DFT results

A (11$\bar{2}$0) slab of Al$_{5}$Co$_{2}$ in R$\bar{3}$m (4.1 Å thick film) was studied in DFT-PBEsol, where its work function equals 4.09 eV. Within r2SCAN+rVV10, a (1 0 0) slab of Ni$_{6}$Pt$_{2}$Fe in C2/m (7.7 Å thick film) is found to have a work function of 4.58 eV. A (1 0 0) slab of Rh$_{2}$KAs$_{2}$ in I4/mmm (7.9 Å thick film) was studied in DFT-PBEsol, where its work function equals 4.13 eV. Within DFT-HSE06, a (0 0 1) slab of Al$_{4}$Cu$_{2}$Ti$_{3}$ in C2/m (13.5 Å thick film) is found to have a work function of 4.21 eV. Within DFT-HSE06, a (0 1 0) slab of Al$_{3}$Au$_{2}$RhZrHf$_{2}$ in Amm2 (11.6 Å thick film) is found to have a work function of 3.69 eV. A (1 0 1) slab of PtNb$_{2}$ in I4/mcm (10.0 Å thick film) was studied in DFT-PBEsol (remark: doubtful: this method may have relaxed the cell to another structure than the given one), where its work function equals 4.38 eV. Within r2SCAN+D3(BJ), the (110) surface of AuO in P21/c (7.8 Å film) is found to have a work function of 6.44 eV. Within DFT-r2SCAN, the (010) surface of LaY5Bi6 in C2/m (6.7 Å film) is found to have a work function of 3.88 eV. Within DFT-HSE06, a (1 1 0) slab of AlAu$_{2}$ in Fm$\bar{3}$m (8.5 Å thick film) (remark: doubtful) is found to have a work function of 4.65 eV. Within DFT-PBEsol, the (101) surface of Cr2CoB2 in P4/mbm (6.5 Å film) (remark: doubtful) is found to have a work function of 4.44 eV. Within vdW-DF-cx, a (0 0 1) slab of MoNbSi in Pnma (8.0 Å thick film) is found to have a work function of 4.25 eV. Within DFT-r2SCAN, a (1 0 0) slab of In$_{2}$Ba$_{3}$Ge$_{2}$ in Immm (4.5 Å thick film) is found to have a work function of 2.60 eV. A (1 1 0) slab of InAg$_{2}$Zr in P4mm (4.5 Å thick film) was studied in DFT (LDA), where its work function equals 4.22 eV. Within BLYP, a (1 0 0) slab of PtCoW$_{2}$ in I4/mmm (9.4 Å thick film) is found to have a work function of 4.23 eV. A (10$\bar{1}$1) slab of Pd$_{3}$Te$_{4}$ in R$\bar{3}$m (3.5 Å thick film) was studied in v2-sregTM (remark: doubtful), where its work function equals 4.96 eV. Within DFT-r2SCAN, the (100) surface of WRh3 in I4/mmm (5.7 Å film) is found to have a work function of 4.80 eV. A (1 0 0) slab of V$_{2}$Sc in I4/mmm (7.9 Å thick film) was studied in MS1, where its work function equals 3.16 eV. A chlorine-on-sulfur substitution (ClS) (site 3 of 3) in a sheet of Zr$_{4}$S$_{7}$Se (1 out of 21) was studied in DFT (LDA) (remark: doubtful), where its work function equals 5.42 eV. A (1 0 0) slab of AgPd$_{6}$Mn$_{2}$ in C2/m (12.3 Å thick film) was studied in DFT-r2SCAN (remark: not the ground state), where its work function equals 4.33 eV. Within r2SCAN+SOC, a (1 1 0) slab of Zn$_{4}$Ba$_{3}$Ge$_{2}$ in C2/m (12.4 Å thick film) is found to have a work function of 3.06 eV. A (1 1 0) slab of Zn$_{4}$Zr$_{5}$Sc in P4/mmm (9.2 Å thick film) was studied in DFT-PBEsol, where its work function equals 3.94 eV. A (0 1 0) slab of AgSr$_{4}$ in Fdd2 (11.3 Å thick film) was studied in DFT (LDA), where its work function equals 2.67 eV. A (11$\bar{2}$0) slab of AlPdMgBa in R3m (8.9 Å thick film) was studied in HSE12s, where its work function equals 2.89 eV. A (1 0 0) slab of CrB-type GaSc (11.9 Å thick film) was studied in DFT-HSE06, where its work function equals 3.76 eV. A (1 1 0) slab of Mo$_{3}$W$_{5}$ in P4/mmm (8.9 Å thick film) was studied in r2SCAN+SOC, where its work function equals 4.80 eV. Within DFT-r2SCAN, a (0 1 0) slab of Mo$_{4}$WNb in Cmm2 (6.7 Å thick film) is found to have a work function of 4.77 eV. A (1 0 0) slab of ZnPt$_{2}$Sc in I$\bar{4}$m2 (3.8 Å thick film) was studied in WC (remark: doubtful), where its work function equals 3.58 eV. A (0 1 0) slab of Pd$_{3}$Ge in Pnma (7.8 Å thick film) was studied in SG4, where its work function equals 4.32 eV. The (110) surface of Ti3AuAl2 in P4/mmm (8.0 Å film) was studied in DFT-HSE06, where its work function equals 4.17 eV. A film, in (0001) orientation, of CuAg$_{3}$ (thickness ≈ 9 Å, Mg substituted for the outermost Ag) was studied in DFT-r2SCAN, where its work function equals 4.20 eV. The (001) surface of MgY2 in Cmcm (13.5 Å film) was studied in DFT-HSE06, where its work function equals 3.40 eV. A (1 0 1) slab of Cu$_{9}$Ag in P4/mmm (10.2 Å thick film) was studied in DFT-PBEsol, where its work function equals 4.56 eV.